Simulation summary

We ran r2SCAN ΔSCF on a Zr atom (bonded to 8 O at 2.00 to 2.63 Å; bonded to the added O; 3.4 Å into the monoclinic ZrO2(010) from the electrode's outer plane) at interstitial O (1.8 Å into the monoclinic ZrO2(010) from the electrode's outer plane) in a stack of (010)-oriented monoclinic ZrO2 between two (001)-oriented TiN electrodes with O added at an areal density of 5.5 nm⁻² (remark: atoms' shifts narrowly missed their lab check; one small model of the interface; includes a wider rearrangement of the stack; the oxide's binding energies are probably too high) and found that its Zr 3d binding-energy shift from gaseous ZrF4 (Fermi-level reference for the solid, vacuum-level reference for the gas) is -9.08 eV.

When a Zr atom (bonded to 7 O at 1.99 to 2.52 Å; 3.1 Å into the orthorhombic Hf0.5Zr0.5O2 from the electrode's outer plane that the polarization points towards) in a stack of metal–insulator–metal stack of o-Hf0.5Zr0.5O2 and two W(001) contacts, enriched in oxygen by 6.0 atoms per nm² is calculated with LAK ΔSCF on r2SCAN geometries (remark: atoms' shifts narrowly missed their lab check; one small model of the interface; the stack has a lower, rebuilt form; a final state screened by an electron from the metal, up to 1 eV under the poorly screened one; the oxide's binding energies are probably too high), the Zr 3d binding-energy shift from gaseous ZrF4 (Fermi-level reference for the solid, vacuum-level reference for the gas) is -9.34 eV.

When the mean line of the regular Zr atoms 3 to 5.5 Å from the metal in the amorphous ZrO2 in a stack of a-ZrO2 between platinum (111) contacts is calculated with r2SCAN ΔSCF (remark: one small model of the interface; the oxide's binding energies are probably too high), the Zr 3d binding-energy shift from gaseous ZrF4 (Fermi-level reference for the solid, vacuum-level reference for the gas) is -9.74 eV.

We ran r2SCAN ΔSCF on a Zr atom (bonded to 5 O at 2.08 to 2.72 Å and 3 Ti at 2.96 to 3.48 Å; 2.7 Å into the orthorhombic Hf0.5Zr0.5O2 from the electrode's outer plane that the polarization points towards) in a stack of orthorhombic Hf0.5Zr0.5O2 slab between the (111) surfaces of two TiN electrodes (remark: atoms' shifts narrowly missed their lab check; one small model of the interface; the stack's own moments are left out; a final state screened by an electron from the metal, up to 1 eV under the poorly screened one; the oxide's binding energies are probably too high) and found that its Zr 3d binding-energy shift from gaseous ZrF4 (Fermi-level reference for the solid, vacuum-level reference for the gas) is -10.15 eV.